{"compound": "hydroxylated (101) face of α-cristobalite SiO₂ with 4.9 OH nm⁻² present as single silanols", "system": "band of the O-H stretch of hydrogen-bonded OH bonded to Si (one mode per cell) at the reacting site after the step O-HfCl3* + N2H4 → O-HfCl2(NHNH2)* + HCl (earlier: HfCl4 binds at O-H and loses Cl as HCl), 1.6 nm² surface cell", "method": "PBEsol", "remark": "the product may have lower forms", "d_avg of the bonds involved in the stretching mode [Å]": 1.011}